Calculated properties

| Compound | Case | Functional | Remark | Result |
|---|---|---|---|---|
| clean Mo(110) | reaction HfCl4 → HfCl3* + Cl* at a full inhibitor layer of pyridine (bound by pyridine → C5H4N* + ½ H2; 4.6 per nm²), less one molecule per cell,, surface cell area 1.54 nm² | r2SCAN+rVV10 | an unconfirmed saddle; the inhibitors move aside, over an unknown barrier | QTAIM charge of the reacting Mo atom at the transition state 0.37 e; QTAIM charge of the reacting Hf atom at the transition state 2.26 e; QTAIM charge of the reacting Cl atom at the transition state -0.65 e |
| (101)-oriented α-cristobalite SiO2 with single ≡Si–OH groups at a surface concentration of 4.9 nm⁻² | reaction O-H* + MoCl5 → O-MoCl4* + HCl, surface cell area 1.63 nm² | r2SCAN+rVV10 | - | QTAIM charge of the reacting Mo atom at the transition state 2.26 e; QTAIM charge of the reacting Cl atom at the transition state -0.48 e |